First-principles data

α-quartz SiO2 (P3221), Mg on Si's site next to N on O's site, charge -1, spin 1, about C1 symmetry, nucleus: O with 1 Si at 1.56 Å and 1 Mg at 1.86 Å, 2.85 Å from the atom with the most spin
functional: HSE06
site-projected net spin of p character (PAW sphere): 0.033 electrons